r2SCAN+rVV10 run on R3m NiS(11-20) on Fm-3m TaC(100) finished: work of separation = 2.08 J/m², shortest distance across = 1.90 Å, contact potential = 2.08 eV
r2SCAN+rVV10 run on trigonal CaMg2As2(10-11)/tetragonal InGaP2(100) [zincblende (110)] finished: work of separation = 0.60 J/m², shortest distance across = 2.51 Å, interface dipole = -1.25 eV
r2SCAN+rVV10 run on hexagonal MoS2(0001)/cubic GaN(111)A finished: work of separation = 0.61 J/m², shortest distance across = 1.59 Å, interface dipole = 0.04 eV
r2SCAN+rVV10 run on α-Ti3AlC2(0001)/monoclinic ZrTe3(001) finished: work of separation = 2.52 J/m², shortest distance across = 2.71 Å, contact potential = -0.02 eV